Calculated properties

[r2SCAN on r2SCAN+rVV10 geometries] 1 ML H(fcc)/Ru(0001), C atom (in C6H19N2Si, which has no bond to the surface; bonded to 3 H and Si; C-Si 1.87 Å) of reacted SiMe2(NMe2)2 (turned into C6H19N2Si (with H from the slab, with no bond to the surface)), coverage 0.99 per nm² (remark: other products may be lower; a charge-transfer final state, so the main line may lie higher): atoms-in-molecules (AIM) charge on C with the core vacancy present and its charge counted = -1.54 e, adsorbate's uptake of Bader electrons in response to core ionisation (overstates the charge transfer) = 0.78
[optB88-vdW//rev-vdW-DF2] the reaction CH3CH2CH2CH2* → CH3CH2CH2CH* + H* on Ru/Si-terminated CsCl-type RuSi(110) (remark: the same calculation in rev-vdW-DF2 missed its lab check): Ea from the adsorbed reactant = 0.87 eV
[r2SCAN+rVV10] one Ag atom on suspended single-layer 1H-MoSe2 with two vertically aligned Se vacancies, one per face, at the transition state for passing through: perpendicular distance from the mid-plane of the sheet = 0.00 angstrom, Bader charge on the Ag atom = -0.26 e, site-projected moment of Ag (Hirshfeld scheme) = 0.03 μB, total spin moment M_tot = 1 μB, shortest Ag-Mo distance = 2.59 angstrom, sheet distortion energy (E_dist) = 3.56 eV
[PBEsol ΔSCF on r2SCAN+rVV10 geometries] clean Si-Co-Si trilayer-terminated CoSi2(111), surface Si atom (bonded to 4 Co and 3 Si; 1.4 Å below the surface's top heavy atom; one of 9 alike) (remark: its lab check passed, but had no case like this): Si 2p3/2 core-level binding energy (CLBE, Fermi-level reference, aligned to one measured peak) = 99.41 eV, ΔEB(Si 2p3/2) relative to the substrate line = -0.16 eV
[HSE06 (partly with r2SCAN force constants) + T-matrix and Boltzmann transport] α-BeO, F_O center, charge +1, no free-carrier scattering, 1e20 defects/cm³ (remark: the same calculation in r2SCAN missed its lab check on dopants that give free carriers): ⟨τph-def⁻¹⟩ at 3 THz (mass difference only) = 0.0052 ns⁻¹, ⟨τph-def⁻¹⟩ at 4 THz (mass difference only) = 0.017 ns⁻¹, ⟨τph-def⁻¹⟩ at 6 THz (mass difference only) = 0.098 ns⁻¹, ⟨τph-def⁻¹⟩ at 8 THz (mass difference only) = 0.39 ns⁻¹, ⟨τph-def⁻¹⟩ at 12 THz (mass difference only) = 3.2 ns⁻¹, ⟨τph-def⁻¹⟩ at 16 THz (mass difference only) = 3.7 ns⁻¹
[ωB97M(2)//PBE0-D3(BJ)] gas-phase reaction WCl3(OH)3 → WCl3(OH)2 + OH (remark: not checked against measurements): reaction enthalpy for bond cleavage at 298 K = 299.0 kJ/mol
[DD-PBE0] N_O in a-Ga2O3, Fermi level at the conduction band minimum, against ½N2 and ½O2 (remark: a learned potential made the glass; not checked against measurements, and a related check on crystals missed; a single hole may be bound too weakly): standard deviation of the site-dependent formation energy for the charge state q = 0 = 0.21 eV
[HSE06 hybrid DFT] amorphous gallium zinc oxide (Ga:Zn = 1:1 in atomic ratio) with interstitial oxygen, at a site where it rests at charge 0 as a peroxide ion, with O bonded to Ga at 1.88 Å, Zn at 1.99 Å, and O bonded to Zn at 1.98 Å, Zn at 1.98 Å (remark: a learned potential made the glass; not checked against measurements, and a related check on crystals missed; a single hole may be bound too weakly; one site in one model): transition level ε(0/−1) measured down from the CBM = 0.64 eV, transition level ε(−1/−2) measured down from the CBM = 1.34 eV, transition level ε(0/−1) measured from the VBM = 1.92 eV, transition level ε(−1/−2) measured from the VBM = 1.21 eV
[PBEsol on HSE06 geometries] Al0.25Ga0.75N capped with Si3N4 on its polar surfaces, interstitial H (charge +1; 1.5 Å into the amorphous Si3N4 from the interface at the metal face (0001) of Al0.25Ga0.75N; nearest its centre are H at 0.0 Å, N at 1.0 Å and Si at 2.3 Å) in a stack (remark: atoms' shifts narrowly missed their lab check; one small model of the interface): change in initial-state N 1s binding energy caused by the defect at one atom 2.8 Å from its centre = 0.48 eV, initial-state N 1s core-level shift (CLS) in binding energy due to the defect for a single atom at 3.0 Å from its centre (lower in value of 2 inequivalent sites there) = 0.39 eV, initial-state ΔBE(N 1s) due to the defect (single atom, higher ΔBE of 2 site types 3.0 Å from defect center) = 0.54 eV, change in initial-state Si 2p binding energy caused by the defect at one atom 3.1 Å from its centre = 0.34 eV, change in initial-state N 1s binding energy caused by the defect at one atom 3.1 Å from its centre = 0.55 eV, change in initial-state N 1s binding energy caused by the defect at one atom 3.2 Å from its centre = 0.34 eV
[HSE06 on r2SCAN geometries] amorphous In-Ga-Zn oxide (In:Ga:Zn = 3:2:1), In atom (bonded to 6 O; 3.69 Å from the defect) at an O vacancy holding two H (charge +2; as one H on metal and a hydroxyl; the missing O was bonded to 2 In and 1 Zn; nearest metals In at 1.9 Å, Zn at 2.3 Å, In at 2.6 Å, Ga at 2.9 Å and Ga at 3.3 Å) (remark: such values missed their lab check, which had only other elements; a learned potential made the glass): C_Q(¹¹⁵In) = -163 MHz
[ωB97M-V//r2SCAN+rVV10] hydroxylated (0001) surface of α-Al2O3 with a bridging OH density of 15.3 nm⁻², reaction O-H* + SiH3(NiPr2) → O-SiH3* + HNiPr2 (first ligand exchange), 1.37 nm² cell (remark: not checked against measurements): precursor-state adsorption energy before reaction (negative = bound) = -0.74 eV, E(separated products) − E(separated reactants) = -0.66 eV, reaction energy for the lowest-energy site found, between separated reactants and separated products = -0.86 eV, reaction energy from separated reactants to adsorbed products, before desorption = -1.31 eV, E_des (product) = 0.65 eV
[r2SCAN meta-GGA] TiSi2 in Fddd, C54 structure, axes b < a < c, in shear on (011) along [0-11], other stresses relaxed: bond length d of the most stretched Si–Si pair at a shear strain of 17.5% = 2.712 angstrom, bond length d of the most stretched Si–Si pair at a shear strain of 21% = 2.767 angstrom, bond length d of the most stretched Si–Si pair at a shear strain of 24.5% = 2.825 angstrom, bond length d of the most stretched Si–Si pair at a shear strain of 26.2% = 2.855 angstrom, bond length d of the most stretched Si–Si pair at a shear strain of 28% = 2.886 angstrom
[r2SCAN meta-GGA] polar orthorhombic (Pca21) Hf0.5Zr0.5O2 with Ca on 3.12% of the cation sites and compensating vacancies on 1.56% of the O sites, (111) film at +2% biaxial strain, one quasi-random Zr16Hf15CaO63 cell, uniform polarization reversal with oxygen crossing the cation planes, through Pbcm (remark: the same calculation in r2SCAN+rVV10 missed its lab check; real films switch at far lower fields): forward-switching intrinsic Ec, from the steepest gradient of the energy–polarization path = 18.2 MV/cm, intrinsic coercive field from the maximum slope of the switching path, backward = 17.3 MV/cm
[PBE0-D3(BJ)] gas-phase reaction SiH3(CH2tBu) → SiH2 + neopentane: imaginary frequency of the transition state (absolute value) = 1186 cm⁻¹, d(Si-H) of the breaking bond in the transition state = 1.501 angstrom, d(Si-C) of the breaking bond in the transition state = 2.266 angstrom, length of the incipient C-H bond at the first-order saddle point = 1.575 angstrom
[a collision-limit estimate on ωB97M(2)//PBE0-D3(BJ)] gas-phase reaction Si(NEt2)4 → Si(NEt2)3 + NEt2 (remark: not checked against measurements): upper limit of log10 k∞ (k∞ in s⁻¹) at 200 °C = -23.5, upper limit of log10 k∞ (k∞ in s⁻¹) at 300 °C = -15.6, upper limit of log10 k∞ (k∞ in s⁻¹) at 400 °C = -10.1
[ωB97X-D3(BJ)] product adduct of the vapor-phase abstraction step VCl4 + H → VCl3 + HCl, triplet: entropy difference ΔS vs. free reactants (298 K, 1 bar) = -74.9 J/(mol K), Hirshfeld partial charge summed over the first reactant's atoms = -0.17 e, net spin population on the first reactant fragment = 1.99
[B2GP-PLYP-D3(BJ)//ωB97X-D3(BJ)] Cl-atom loss on electron ionization of gaseous IrFCl3 (products: IrFCl2⁺ + Cl + 2 e⁻) (remark: not checked against measurements; a ground state's spin is unsure): thermodynamic threshold (T = 0 K) = 12.09 eV
[HSE06 ΔSCF on r2SCAN geometries] amorphous In-Ga-Zn oxide (In:Ga:Zn = 2:2:1), metal atom (of those within 4 Å) whose 1s level changes most at interstitial H (charge +1) (remark: not checked against measurements; a learned potential made the glass; some sites include a lasting rearrangement of the glass): site-to-site variation (1σ) in the Ga 2p core-level shift across the 11 sites where the atom in question is Ga = 0.32 eV, site-to-site variation (1σ) in the In 3d core-level shift across the 11 sites where the atom in question is In = 0.33 eV, site-to-site variation (1σ) in the Zn 2p core-level shift across the 10 sites where the atom in question is Zn = 0.31 eV
[transition-state theory on r2SCAN+rVV10] glassy Si4O5N2, reaction Si-N + H2O → Si-OH + H-N of one molecule with one Si-N bond, at one 1.76 Å bond picked as typical, with the attacked Si bonded to 3 O and 1 N, and the leaving N to 3 Si at angles of 111° and 119° to the bond (remark: not checked against measurements; a learned potential made the glass; the highest of 2 saddles; no tunnelling or back reaction): log₁₀(k0/s⁻¹) at 25 °C, with the zero-point term absorbed into the prefactor k0 = 12.8, intrinsic rate constant at 400 °C with the molecule in place at the bond (log10 of the value in s⁻¹) = -1.8, lg r at 400 °C (reaction frequency r per bond in s⁻¹, gas uptake equilibrated at 1 bar) = -6.1, log₁₀(k0/s⁻¹) at 400 °C, with the zero-point term absorbed into the prefactor k0 = 11.9, intrinsic rate constant at 900 °C with the molecule in place at the bond (log10 of the value in s⁻¹) = 3.8, lg r at 900 °C (reaction frequency r per bond in s⁻¹, gas uptake equilibrated at 1 bar) = -1.3
[LAK + Boltzmann transport with a constant mean free path] Ni1 S1 Sb1 in P2_13, r2SCAN structure (remark: not checked against measurements): three-axis average of the transverse orbital MR at a field-mean free path product of 100 T nm = 0.94 %, three-axis average of the transverse orbital MR at a field-mean free path product of 1000 T nm = 56 %, orbital Δρ∥/ρ0 averaged over three axes at Bℓ = 100 T·nm = 0.32 %, orbital Δρ∥/ρ0 averaged over three axes at Bℓ = 1000 T·nm = 11 %
[ωB97M-V//ωB97X-D3(BJ)] silylation channel of the gas-phase HfCl4 + SiH2Cl2 reaction leading to Hf(SiHCl2)Cl3 + HCl (remark: not checked against measurements): molar reaction enthalpy ΔrH at T = 298 K = 194.0 kJ/mol, Gibbs free energy of reaction at 100 °C and 1 bar = 194.1 kJ/mol, Gibbs free energy of reaction at 200 °C and 1 bar = 194.7 kJ/mol, Gibbs free energy of reaction at 300 °C and 1 bar = 195.2 kJ/mol, Gibbs free energy of reaction at 400 °C and 1 bar = 195.8 kJ/mol
[RPBE//r2SCAN+rVV10] pristine Co(0001), aniline adsorbed, 0.84 nm² cell (remark: not checked against measurements): adsorption energy for molecular (undissociated) adsorption, negative if favorable = 0.24 eV
[r2SCAN+rVV10] one V atom on free-standing graphene with a six-atom hole (one ring) whose 6 rim atoms each carry one H (remark: not checked against measurements): through-plane migration barrier across the sheet from the landing site = 1.21 eV
[r2SCAN meta-GGA] monoclinic (P21/c) ZrO2 with Sn on 6.25% of the cation sites and uncompensated vacancies on 3.12% of the O sites, stress-free, one quasi-random Zr30Sn2O62 cell (remark: not checked against measurements): mean static dielectric constant at fixed strain = 21.5, one third of the trace of the optical dielectric tensor = 5.08, minimum principal value of the static relative permittivity tensor at fixed strain = 17.9, second-largest principal static permittivity at constant strain = 22.6, largest eigenvalue of the static dielectric tensor at fixed strain = 24.1